Computed values

With r²SCAN, we obtain for rhombohedral PtCuAl4 in R-3m, #166 a volume per atom of 16.5 Å^3/atom.
Calculations on triclinic Y4Al3GaO12 in P-1, #2 with DFT-LDA yield a volume per atom of 10.1 Å^3/atom.